First-principles data

formula & system & theory & remark & NQCC C_Q for ¹⁷O [MHz] \\
\hline
low-density amorphous InGaZnO4 (5.24 g/cm³) & O atom (bonded to 2 In and 2 Zn; 3.83 Å from the defect) at an O vacancy (charge +2; the missing O was bonded to 2 In and 2 Zn; nearest metals In at 2.0 Å, Zn at 2.2 Å, Zn at 2.3 Å, Ga at 3.4 Å and Ga at 3.8 Å) & LAK on r2SCAN geometries & such values missed their lab check; a learned potential made the glass; includes a lasting rearrangement of the glass; the sign means little, as η is near 1 & -1.86 \\